{"formula": "hydroxyl-covered wurtzite-type ZnO(0001) bearing 5.6 bridge-bonded OH groups per square nanometer", "case": "surface Zn atom (bonded to 4 O; 1.3 Å below the adsorbate-free surface's top heavy atom; one of 2 alike) beside the adsorbed product of the step O-H* + Ti(OiPr)4 → O-Ti(OiPr)3* + iPrOH, adsorbate coverage of 0.92 per nm²", "xc": "HSE06 ΔSCF on r²SCAN+rVV10 geometries", "remark": "its lab check passed, but had no case like this; the slab has an unscreened polarization field; the slab's own field lowers the top's lines by roughly 0.2 eV against the substrate's; the product may have lower forms", "Zn 2p3/2 CLS relative to the substrate component [eV]": 0.66}
{"formula": "bare Cu(111)", "case": "Zn atom (bonded to 3 Cu of the surface) of the adsorbed product of the step ZnEt* → Zn* + Et* (earlier: ZnEt2 dissociates at its bond to Et), coverage 1.14 per nm²", "xc": "PBEsol ΔSCF on r²SCAN+rVV10 geometries", "remark": "not checked against measurements; the product may have lower forms", "work-function-corrected Zn 2p3/2 core-level shift relative to Zn bonded to 2 C in gaseous ZnEt2 (adsorbate-free surface Φ added) [eV]": -1.95}